Simulation summary

formula & case & theory & remark & thermodynamic energy threshold E_thr at 0 K [eV] \\
\hline
dissociative electron capture by gaseous OsO3F2 to give OsO2F2⁻ and atomic oxygen & - & r²SCAN-D4//ωB97X-D3(BJ) & not checked against measurements & 1.19 \\
gas-phase dissociative ionization e⁻ + Mg(NMe2)(OH) → Mg(OH) + NMe2⁺ + 2 e⁻ & - & ωB97M-V//ωB97X-D3(BJ) & not checked against measurements; a ground state's spin is unsure; the ion is taken intact, though it has a lower isomer & 11.72 \\
gas-phase ion-pair formation e⁻ + GeCl2(NEtMe) → GeCl(NEtMe)⁺ + Cl⁻ + e⁻ & - & PBE0-D3(BJ)//ωB97X-D3(BJ) & not checked against measurements & 6.74 \\
gas-phase dissociative electron attachment e⁻ + RuCpH(CO)2 → RuCpH(CO)⁻ + CO & - & ωB97M-V//ωB97X-D3(BJ) & not checked against measurements & 0.90 \\
gas-phase dissociative ionization e⁻ + Se(NH2)(NEtMe) → Se(NEtMe) + NH2⁺ + 2 e⁻ & - & B2GP-PLYP-D3(BJ)//ωB97X-D3(BJ) & not checked against measurements & 13.19 \\
gas-phase dissociative electron attachment e⁻ + Ir(allyl)(CO)2 → Ir(allyl)(CO)⁻ + CO & - & PBE0-D3(BJ)//ωB97X-D3(BJ) & not checked against measurements & 1.46 \\
the gas-phase dissociative electron attachment e⁻ + IrO(OH)2 → Ir(OH)2 + O⁻ & - & PBE0-D3(BJ)//ωB97X-D3(BJ) & not checked against measurements; includes a large, rough spin-orbit shift; a ground state's spin is unsure & 3.44 \\
dissociative electron capture by gaseous Ta(CF3)F4 to give Ta(CF3)F3⁻ and atomic fluorine & - & ωB97M-V//ωB97X-D3(BJ) & not checked against measurements & 3.97 \\
gas-phase dissociative ionization e⁻ + (SiMeCl2)2 → SiMeCl2⁺ + SiMeCl2 + 2 e⁻ & parent molecule: 1,1,2,2-tetrachloro-1,2-dimethyldisilane & CCSD(T)//ωB97X-D3(BJ) & not checked against measurements & 10.69 \\
the gas-phase dissociative ionization e⁻ + TaOI2 → TaOI + I⁺ + 2 e⁻ & - & CCSD(T)//ωB97X-D3(BJ) & not checked against measurements; includes a large, rough spin-orbit shift; a ground state's spin is unsure & 14.05 \\
the gas-phase dissociative ionization e⁻ + Mo(NtBu)2Cl → Mo(NtBu)Cl + NtBu⁺ (rearranged) + 2 e⁻ & - & r²SCAN-D4//ωB97X-D3(BJ) & not checked against measurements & 10.31 \\
the gas-phase ion-pair formation e⁻ + C2F5CH2OH → CF3CFCH2OH⁺ (rearranged) + F⁻ + e⁻ & parent molecule: 2,2,3,3,3-pentafluoro-1-propanol & B2GP-PLYP-D3(BJ)//ωB97X-D3(BJ) & not checked against measurements & 9.93 \\
gas-phase dissociative attachment (e + MnH(CO)3 → CO + MnH(CO)2⁻) & - & r²SCAN-D4//ωB97X-D3(BJ) & not checked against measurements; a ground state's spin is unsure & -0.12 \\
electron attachment to an isolated InH2(NH2) molecule with dissociation into neutral InH2 and the NH2⁻ anion & - & PBE0-D3(BJ)//ωB97X-D3(BJ) & not checked against measurements & 2.62 \\
the gas-phase dissociative ionization e⁻ + TaH4 → TaH3⁺ + H + 2 e⁻ & - & ωB97M-V//ωB97X-D3(BJ) & not checked against measurements & 10.79 \\
gas-phase dissociative ionization e⁻ + Ti(NEtMe)2 → Ti(NEtMe) + NEtMe⁺ (rearranged) + 2 e⁻ & - & PBE0-D3(BJ)//ωB97X-D3(BJ) & not checked against measurements; a ground state's spin is unsure & 8.73 \\